PbLaRhTiO6 (space group Pc) by r²SCAN (remark: with spin-orbit coupling) -> energy above competing phases 41 meV/atom
Ba2TiO4 (space group Pnma) by r²SCAN -> energy above competing phases 15 meV/atom
SrAcMgAsO6 (space group P42/mmc) by r²SCAN -> energy above competing phases -3 meV/atom
Li4Sc3Zr7Ir8Cu3Sn6Sb4 (space group Cm) by r²SCAN -> energy above competing phases 37 meV/atom, cohesive energy 5.31 eV/atom